Computed values

Crystal, Space group, Case, Functional, Remark, Result
HfZrC2, R-3m, "B substituting for C, 1 in 32", PBEsol, "doubtful: the k-mesh, or the interpolation on it, may be too coarse", density of states within about 0.4 eV of the Fermi level 0.126 states/eV per atom
GaIn₃Se₄, -, two-dimensional crystal, AM05, doubtful, ionization potential 5.9 eV
W2SSeTe2, P3m1, -, r2SCAN+rVV10, -, lattice constant a 3.386 Å; lattice constant c 13.57 Å
SiH, P-3m1, "sheet, 4 layers", r2SCAN+rVV10, -, cleavage energy 0.2 J/m²
ZrHfAs₂, P6̄m2, "Sb_As center (next to 3 Hf and 3 Zr), 6.25% Sb", PBE, -, density of states within about 0.4 eV of the Fermi level 0.362 states/eV per atom
NiFeB₂, Amm2, "Cu_Ni center, 1 in 6", PBE, -, substitution energy 1.2 eV
Ag₂S, Cmcm, "(100) slab, 7.0 Å film", r2SCAN, -, ionization potential 5.1 eV
PdTi₃Si₄, Pm, -, TPSS, -, density of states within about 0.4 eV of the Fermi level 0.636 states/eV per atom
SnMg₂SiO₆, R3, "Al_Mg center (site 1 of 2), 1 in 8", PBEsol, -, lattice constant a 5.062 Å; lattice constant c 13.46 Å; mean distance from the doped site to its 6 nearest neighbours 1.980 Å; change in volume per atom -0.423 %
gamma-P3N5, Imm2, "(100) surface, 5.2 Å film", r2SCAN, -, work function 6.4 eV
rutile-type CaBr₂, -, "(001) slab, 6.6 Å film", SCAN, doubtful: it includes the strain energy of another functional's geometry, surface energy 0.4 J/m²
t-NbLaO₄, -, "neutral Va_O center, 24-atom cell, from the pure elements", SevenNet-l3i5 (machine-learned potential), -, defect formation energy 6.1 eV
NaK₃Se₂, P4̄m2, -, PBE, -, bulk modulus 18 GPa
TlLi₃Te₃, Pm3̄m, -, PBEsol, doubtful, density of states within about 0.4 eV of the Fermi level 0.356 states/eV per atom
chalcopyrite ZnSnP2, I-42d, -, LDA, -, volume 22 Å³ per atom
AuK₃Si₄, Pmmn, -, WC, -, theoretical band gap 0.8 eV
Janus SnSSe, P3m1, "two-dimensional crystal, 4 layers", HSE06@PBE, doubtful, ionization potential 6.8 eV
WS₂, -, "neutral S_W center in a sheet, 36-atom cell, W-rich", PBEsol, -, defect formation energy 7.4 eV
In4GaPAs4, I-4m2, "(100) surface, 8.4 Å film", LDA, -, electron affinity 4.3 eV
AlGa₃As₄, Cm, "Ge_Ga center (site 1 of 3), 1 in 12", PBE, -, lattice constant a 15.10 Å; lattice constant b 4.083 Å; lattice constant c 7.067 Å; mean distance from the doped site to its 4 nearest neighbours 2.537 Å; change in volume per atom 0.739 %
Mo₂W₂S₅Te₃, Cm, "two-dimensional crystal, 2 layers", PET-OMat-S+D3(BJ) (machine-learned potential), -, cleavage energy 0.5 J/m²
Al₁₂MoWTi₂, I4/mmm, "neutral Mo_Ti center, 32-atom cell", revTPSS, -, density of states within about 0.4 eV of the Fermi level 0.327 states/eV per atom
GaInSe₂, C2/m, "two-dimensional crystal, 4 layers", HSE06@PBE, -, ionization potential 5.7 eV
HgZn₃Te₄, P4̄3m, -, HSE06, -, theoretical band gap 1.6 eV